DFT results

When the recoil ejection of Si(OH) from the surface of Si(111), with one OH on each top Si atom (kick along the outward normal to the group Si(OH) as a whole, which has 3 Si-Si bonds to the surface and whose Si lies 2.15 Å below the highest atom, 1.15 nm² cell at 0 K, one trajectory after a recoil of 7.871 eV) is calculated with r2SCAN molecular dynamics, the Δz(Si(OH), t = 8.8 fs) is 0.500 Å, the Δz(Si(OH), t = 19.3 fs) is 1.03 Å, the Δz(Si(OH), t = 31.3 fs) is 1.50 Å, the Δz(Si(OH), t = 47.8 fs) is 2.01 Å, the Δz(Si(OH), t = 67.3 fs) is 2.52 Å and the Δz(Si(OH), t = 88.3 fs) is 3.00 Å. We ran r2SCAN molecular dynamics on the recoil ejection of Si(OH) from the surface of β-Si$_3$N$_4$(0001) surface with 6.0 OH/nm² and 6.0 NH/nm² (kick along the outward normal to the group Si(OH) as a whole, which has 3 Si-N bonds to the surface and whose Si lies 1.31 Å below the highest atom, 1.50 nm² cell at 0 K, one trajectory after a recoil of 22.09 eV) and found that its Δz(Si(OH), t = 59.42 fs) is 3.53 Å, its Δz(Si(OH), t = 72.65 fs) is 4.02 Å and its Δz(Si(OH), t = 87.98 fs) is 4.54 Å.